DFT results

| formula | space group | case | theory | remark | result |
|---|---|---|---|---|---|
| Pt2Si (diplatinum silicide) | I4/mmm | free-standing [110] nanowire (d = 0.92 nm), 24 atoms per unit cell, composition Pt16Si8, T = 300 K, transport along the wire axis | PBEsol on rescaled r2SCAN geometries | not checked against measurements; very sensitive to the Fermi level | ballistic conductance at -0.2 eV relative to the Fermi level 3.95 G₀; ballistic conductance at -0.1 eV relative to the Fermi level 2.80 G₀; ballistic conductance at +0.1 eV relative to the Fermi level 3.63 G₀; ballistic conductance at +0.2 eV relative to the Fermi level 4.08 G₀ |
| gas-phase oxidative addition MoCp(CO)(NO) + HBr → MoHCpBr(CO)(NO) | - | - | ωB97X-D3(BJ) | - | d(Br–H) of the reacting bond in the second reactant 1.42 angstrom; Mayer bond index for the Br-H bond that reacts in the second reactant 0.99; Hirshfeld charge of the bromine atom in the second reactant -0.10 e |